Calculated properties

crystal  space group  theory  result
D022 hafnium trialuminide  I4/mmm, no. 139  r²SCAN  lowest principal value of ρ_e-ph at 300 K from the r2SCAN functional 9.21 micro-ohm cm
Hf2Hg  I4/mmm  r²SCAN  lowest principal value of ρ_e-ph at 300 K from the r2SCAN functional 44.31 micro-ohm cm; resistivity anisotropy ρ_max/ρ_min (r2SCAN) 1.69; phonon-limited resistivity at 77 K from the Ziman formula (r2SCAN) 11.11 micro-ohm cm; temperature coefficient of the phonon-limited resistivity at 300 K in r2SCAN 0.342 % per K; Drude momentum relaxation time at T = 300 K calculated with r²SCAN 5.9 fs; unscreened plasma frequency ω_p from the r²SCAN functional 4.03 eV